When an O atom (bonded to 1 In, 1 Ga and 1 Zn; 3.47 Å from the defect) at an O vacancy holding one H (charge -1; as H on metal; the missing O was bonded to 2 Ga and 2 Zn; nearest metals Ga at 1.8 Å, Zn at 2.5 Å, Ga at 2.9 Å, In at 3.3 Å and Zn at 3.5 Å) in a-InGaZnO4 (low density, 5.24 g/cc) is calculated with r²SCAN (remark: not checked against measurements; a learned potential made the glass; it may ionize in a larger cell; metals trap two of the electrons, and in HSE06 such forms are almost never as stable as charge +1; includes a lasting rearrangement of the glass; without the cell's charged background, about 0.2 eV higher per unit of positive charge; with the core hole its sign may differ), the initial-state chemical shift of the O 1s binding energy from its mean in the defect-free film is -0.38 eV and the O 1s BE shift (initial state only, same atom, defective minus pristine) is -0.04 eV.
We ran r²SCAN on an O atom (bonded to 2 In and 1 Zn; 3.79 Å from the defect) at an O vacancy (charge +2; the missing O was bonded to 2 In and 1 Zn; nearest metals In at 2.6 Å, In at 2.6 Å, Zn at 2.9 Å, Ga at 3.1 Å and In at 3.5 Å) in amorphous In-Ga-Zn oxide (In:Ga:Zn = 3:1:1) (remark: not checked against measurements; a learned potential made the glass; includes a lasting rearrangement of the glass; without the cell's charged background, about 0.2 eV higher per unit of positive charge; with the core hole its sign may differ) and found that its initial-state chemical shift of the O 1s binding energy from its mean in the defect-free film is -0.33 eV and its O 1s BE shift (initial state only, same atom, defective minus pristine) is 0.04 eV.